crystal; symmetry; theory; remark; result
Sn₃Ni₄MgCa₂; P-4m2; r2SCAN-L; -; calculated band gap 0.00 eV
H4NI; P4/nmm; HSE06+D3(BJ); -; volume 13.1 A^3/atom
MgGaAlS3Se; Cm; WC; doubtful: it includes the strain energy of another functional's geometry; ΔH_f -0.99 eV/atom
LaGa2; P6/mmm; PBEsol; -; "density of states within about 0.2 eV of the Fermi energy 0.573 states/eV per atom; average Fermi velocity 4.415 10⁵ m/s"